Calculated properties

Calculations on an isolated slab with 8 metal-atom layers built from bulk P42/nmc HfO2 in the (112) orientation (indexed on a 3.6 × 3.6 × 5.2 Å cell, at +3% biaxial strain, bare) with one-shot HSE06 on r2SCAN+rVV10 orbitals and geometries (remark: not checked against measurements; it may have no barrier to the lower form; only metastable; the k-mesh can miss a band edge) yield an ionisation energy (mean of both faces) of 6.70 eV, an electron affinity (mean of both faces) of 1.44 eV and a computed band gap (counting any surface states) of 5.2 eV. Calculations on a freestanding (100)-oriented ZrO2 thin film 6 cation layers thick, cut from the ferroelectric orthorhombic Pca2_1 phase (polar axis c, 1×2 cell, bare, doped with 1 Y for Zr and 1 interstitial H per 51 Å² cell, dopants in the outermost cation layer) with r2SCAN+rVV10 (remark: not checked against measurements; the doped film is only metastable; the k-mesh can miss a band edge) yield an ionisation energy (face near the dopants) of 6.46 eV, an ionisation energy (far face) of 7.58 eV, an electron affinity (face near the dopants) of 2.45 eV, an electron affinity (far face) of 3.57 eV and a computed band gap (counting any surface states) of 4.0 eV. Calculations on an isolated slab with 6 metal-atom layers built from bulk P42/nmc Hf0.5Zr0.5O2 in the (101) orientation (indexed on a 3.6 × 3.6 × 5.2 Å cell, Hf and Zr in alternate planes, with 2 H2O taken up on each face, doped with 1 Si for Hf per 45 Å² cell, dopants in the outermost cation layer at the face with the higher vacuum level before doping) with one-shot HSE06 on r2SCAN+rVV10 orbitals and geometries (remark: not checked against measurements; sensitive to the arrangement of H; the k-mesh can miss a band edge) yield an ionisation energy (face with the higher vacuum level before doping) of 7.43 eV, an ionisation energy (face with the lower vacuum level before doping) of 7.34 eV, an electron affinity (face with the higher vacuum level before doping) of 1.68 eV, an electron affinity (face with the lower vacuum level before doping) of 1.60 eV and a computed band gap (counting any surface states) of 5.7 eV. Calculations on a substrate-free Hf0.5Zr0.5O2 film 8 cation layers thick, cut parallel to the (110) plane of the monoclinic P21/c crystal (Hf and Zr in alternate planes, with 1 × (O replaced by 2 Cl) on each face per 38 Å² cell) with r2SCAN+rVV10 (remark: the same calculation in HSE06 missed its lab check; the k-mesh can miss a band edge) yield an ionisation energy (from the bulk band edge, face with the higher vacuum level) of 8.90 eV and an ionisation energy (from the bulk band edge, face with the lower vacuum level) of 8.76 eV. Calculations on a free-standing rutile (P42/mnm) SnO2(110) slab with 6 cation layers (2×1 cell, bare, doped with 2 Ga for Sn and 1 O vacancy per 43 Å² cell, dopants in the second cation layer) with r2SCAN+rVV10 (remark: not checked against measurements; the k-mesh can miss a band edge) yield an ionisation energy (face near the dopants) of 7.77 eV, an ionisation energy (far face) of 7.77 eV, an electron affinity (face near the dopants) of 6.48 eV, an electron affinity (far face) of 6.48 eV and a computed band gap (counting any surface states) of 1.3 eV. With r2SCAN+rVV10, we obtain for a substrate-free film of 7 cation layers cut parallel to (0001) from a wurtzite-type GaN crystal (P63mc) (2×2 cell, with 3 × (OH⁻ added on the positive face and H⁺ added on the negative face), doped with 1 Y for Ga per 35 Å² cell, dopants in the middle layers) (remark: not checked against measurements; sensitive to the arrangement of H; the k-mesh can miss a band edge) an ionisation energy (polarization's positive face) of 5.15 eV, an ionisation energy (polarization's negative face) of 4.30 eV, an electron affinity (polarization's positive face) of 2.93 eV, an electron affinity (polarization's negative face) of 2.08 eV and a computed band gap (counting any surface states) of 2.2 eV. Calculations on a substrate-free Hf0.5Zr0.5O2 film 6 cation layers thick, cut parallel to the (-111) plane of the monoclinic P21/c crystal (Hf and Zr in alternate planes, bare, doped with 1 Ca for Hf and 1 O vacancy per 44 Å² cell, dopants in the outermost cation layer) with r2SCAN+rVV10 (remark: not checked against measurements; the k-mesh can miss a band edge) yield an ionisation energy (face near the dopants) of 5.98 eV, an ionisation energy (far face) of 6.83 eV, an electron affinity (face near the dopants) of 2.04 eV, an electron affinity (far face) of 2.89 eV and a computed band gap (counting any surface states) of 3.9 eV. Calculations on a freestanding (111)-oriented cubic fluorite CeO2 (Fm-3m) film 5 cation layers thick (at +2% biaxial strain, bare) with one-shot HSE06 on r2SCAN+rVV10 orbitals and geometries (remark: not checked against measurements; the k-mesh can miss a band edge) yield an ionisation energy (mean of both faces) of 6.95 eV.